chalcopyrite silver aluminum diselenide (space group I-42d), Co_Al center, 25% Co substitution | SCAN+rVV10 (remark: doubtful) | total spin magnetic moment of the cell 2 Bohr magnetons
La3TiAl2O9 (space group Cmmm), neutral O vacancy (site 3 of 4), 30-atom cell | HSE06 | total spin magnetic moment of the cell 2 Bohr magnetons | max. atomic spin moment m_s 0.790 Bohr magnetons
CaPb2O2Cl2, neutral Cl vacancy in a sheet, 35-atom cell | r2SCAN+rVV10 | total spin magnetic moment of the cell 1 Bohr magnetons | max. atomic spin moment m_s 0.084 Bohr magnetons
CsLiTeCl6 (space group P312), neutral Cs interstitial, 27-atom cell | r2SCAN (remark: doubtful) | total spin magnetic moment of the cell 1 Bohr magnetons
LaNiO3 (space group R-3c), Te substituting for Ni, 25% Te | HSE06 | total spin magnetic moment of the cell 6 Bohr magnetons | max. atomic spin moment m_s 1.740 Bohr magnetons
In4GaAl3P8 (space group Pm), Ge substituting for Al (site 3 of 3), 1 in 6 | PBEsol (remark: doubtful: the moment doesn't fit the electron count, so bands are partly filled on this k-mesh) | total spin magnetic moment of the cell 0.666 Bohr magnetons | max. atomic spin moment m_s 0.105 Bohr magnetons
SrB₂MnO₆ (space group R-3), S_O center, site fraction 1/24 | PBEsol | total spin magnetic moment of the cell 12 Bohr magnetons | max. atomic spin moment m_s 2.550 Bohr magnetons
Ba₂AuO₂Br (space group R-3m), S_Br center, site fraction 1/4 | r2SCAN | total spin magnetic moment of the cell 1 Bohr magnetons | max. atomic spin moment m_s 0.197 Bohr magnetons
orthorhombic bismuth chromite, Sb_Bi center, site fraction 1/8 | PBEsol (remark: not the ground state) | total spin magnetic moment of the cell 24 Bohr magnetons | max. atomic spin moment m_s 2.495 Bohr magnetons
barium molybdate(VI) (BaMoO₄) (space group C2/c), Si_Mo center, site fraction 1/4 | PBEsol | total spin magnetic moment of the cell 2 Bohr magnetons | max. atomic spin moment m_s 0.407 Bohr magnetons
delafossite copper(I) gallium oxide (space group R-3m), Mo_Ga center, 25% Mo substitution | LDA+U | total spin magnetic moment of the cell 2.984 Bohr magnetons | max. atomic spin moment m_s 2.250 Bohr magnetons
Ga₇P₃As₃Sb (space group Cm), neutral v_Ga center (site 6 of 7), simulation box of 42 atoms | r2SCAN (remark: doubtful) | total spin magnetic moment of the cell 0.250 Bohr magnetons | max. atomic spin moment m_s 0.105 Bohr magnetons
3R-silver indium oxide, Bi_Ag center, site fraction 1/7 | r2SCAN+D3(BJ)-ATM | total spin magnetic moment of the cell 1.926 Bohr magnetons
ordered GaTe₀.₆₂₅S₀.₃₇₅ (space group P3m1), Sb_S center (site 2 of 3), site fraction 1/9 | TASK (remark: doubtful) | total spin magnetic moment of the cell 0.125 Bohr magnetons | max. atomic spin moment m_s 0.033 Bohr magnetons
ordered K₀.₅Na₀.₅PbBr₃ (space group R3), neutral Na_Pb center (site 1 of 2), simulation box of 30 atoms | LDA (remark: doubtful: the moment doesn't fit the electron count, so bands are partly filled on this k-mesh) | total spin magnetic moment of the cell 0.505 Bohr magnetons | max. atomic spin moment m_s 0.046 Bohr magnetons
MgHgZnS₃ (space group P3m1), Ag_Hg center (site 2 of 2), site fraction 1/6 | r2SCAN+D3(BJ) (remark: doubtful: the moment doesn't fit the electron count, so bands are partly filled on this k-mesh) | total spin magnetic moment of the cell 0.556 Bohr magnetons | max. atomic spin moment m_s 0.086 Bohr magnetons